Computed values

alpha-quartz SiO2 in P3221, #154, F–Ge complex (F_i–Ge_Si), charge 0, spin 1/2, about C1 symmetry by DD-PBE0 on HSE06 geometries (remark: HSE06, which gave the structure, may spread the hole too far) => net spin on all the F atoms 0.19 electrons, net spin on all the Ge atoms -0.01 electrons, net spin on all the O atoms 0.83 electrons, net spin on all the Si atoms -0.01 electrons
bare CoSi2(111), ending in a Si-Co-Si trilayer, surface Co atom (bonded to 7 Si, and to Mo of the adsorbate; 0.5 Å below the adsorbate-free surface's top heavy atom) beside intact adsorbed MoO2Cl2, coverage 0.91 per nm² by r2SCAN ΔSCF on r2SCAN+rVV10 geometries (remark: its lab check passed, but had no case like this; partly dissociated, with a bond stretched by over 18%) => core-level Co 2p3/2 binding-energy shift (relative to the substrate's own line) -0.09 eV, initial-state part of the Co 2p3/2 shift (relative to the substrate's own line) 0.16 eV, final-state (screening) part of the Co 2p3/2 shift (relative to the substrate's own line) -0.25 eV
surface dissociation step SiH2F* + * → SiHF* + H* on Si/Ti-terminated Ti5Si3(0001) by r2SCAN+rVV10//rev-vdW-DF2 (remark: not checked against measurements; run without spin, with rev-vdW-DF2's change with spin added; the program warned about an electronic state) => reaction energy (each species adsorbed separately) -0.68 eV
m-phase HfO2(010) film between TiN(001) contacts with 3.7 added oxygen atoms per square nanometer, Ti atom (bonded to 6 N at 1.87 to 2.42 Å and 1 O at 2.10 Å; bonded to the added N; 0.3 Å outside the electrode's outer plane) at interstitial N (1.7 Å into the monoclinic HfO2(010) from the electrode's outer plane) in a stack by PBEsol ΔSCF on r2SCAN geometries (remark: atoms' shifts narrowly missed their lab check; one small model of the interface; includes a wider rearrangement of the stack) => core-level Ti 2p binding-energy shift (relative to the same atom without the defect) 0.09 eV, initial-state part of the Ti 2p shift (relative to the same atom without the defect) -0.18 eV, final-state (screening) part of the Ti 2p shift (relative to the same atom without the defect) 0.27 eV